{"formula": "hydroxylated α-Al2O3(0001) slab carrying 15.3 bridging OH groups per square nanometre", "case": "reaction O-H* + SiHMe(OEt)2 → O-SiHMe(OEt)* + EtOH (first ligand exchange), in-plane supercell area of 1.37 nm²", "xc": "r2SCAN+rVV10", "vibrational zero-point contribution to the energy barrier from the adsorbed state [eV]": -0.12, "zero-point energy correction to the transition-state energy relative to the separated reactants [eV]": -0.10, "ΔE_ZPE for reactant adsorption before reaction [eV]": 0.01, "change in zero-point energy from isolated reactants to isolated products [eV]": 0.00}
{"formula": "single Al adatom on the Al_0.75Cr_0.25 surface alloy on Al(111) (alloyed in the top layer only)", "xc": "transition-state theory on PBEsol", "remark": "not checked against measurements; the added element's arrangement is assumed; the prefactor is assumed, and may be tenfold off", "per-path rate constant for adatom exchange with a surface atom at 25 °C [s⁻¹]": 1.4e+08, "per-path rate constant for adatom exchange with a surface atom at 100 °C [s⁻¹]": 8e+08, "per-path rate constant for adatom exchange with a surface atom at 250 °C [s⁻¹]": 6e+09, "per-path rate constant for adatom exchange with a surface atom at 400 °C [s⁻¹]": 1.8e+10}
{"formula": "MoI4 on Mo3Si(110) with Si termination and an Cl precoverage of 7.4 per nm²", "case": "in-plane cell area 1.35 nm²", "xc": "r2SCAN+rVV10//rev-vdW-DF2", "remark": "the same calculation in rev-vdW-DF2 missed its lab check on clean surfaces; the layer rearranges into a higher form than its reference, and a lower one may exist; it may split as it lands; it binds differently on the clean surface", "weakening of adsorption relative to the clean surface (positive if weaker) [eV]": 2.72}
{"formula": "C_Si defect near the polar-face SiO2/4H-SiC interface", "case": "1.4 Å from the SiO2/4H-SiC(000-1) C-face interface (interface 2), on the 4H-SiC side", "xc": "HISS", "remark": "one site in one model; shallow levels aren't counted; includes a wider rearrangement of the stack", "thermodynamically stable charge state with EF at the 4H-SiC valence band maximum [e]": 2, "stable charge state for EF at the 4H-SiC conduction band minimum [e]": 0.00}